formula	symmetry	case	functional	result	observed
Pd4SiGe3	Pm	-	GGA-PBEsol	volume 15.5 Å³/atom	-
SnSi3O8	C2/m	-2% uniaxial strain along [010]	GGA-PBEsol	lattice constant a 8.629 Å; lattice constant b 5.568 Å; lattice constant c 4.389 Å; density 5.215 g/cm³; mean distance to the nearest neighbour 1.791 Å; shortest distance from Si to its first shell of neighbours 1.752 Å	-
CsH	Pm-3m	-	GGA-PBEsol	bulk modulus 15 GPa	bulk modulus 14.2 GPa (8-coordinate, high-pressure phase)
Ge5SSeTe3	Cm	-	DFT-LDA	theoretical smallest direct gap 0.605 eV	-
CaPb9Co2	P6/mmm	-	GGA-PBEsol	density of states within about 0.4 eV of the Fermi level 0.729 states/eV per atom; spin polarisation near the Fermi level -21.73 %; largest spin moment on one atom 0.740 μB	-
ordered Cd0.5Hg0.5Se	P-4m2	-	HSE06 hybrid DFT	theoretical band gap 0.68 eV	-
ordered MnGa0.5Al0.5	Pmmm	in the ferromagnetic phase	GGA-PBE	volume 13.4 Å³/atom	-
ordered Si0.5Ge0.4Sn0.1	R3m	-	rev-vdW-DF2	theoretical band gap 0.00 eV	-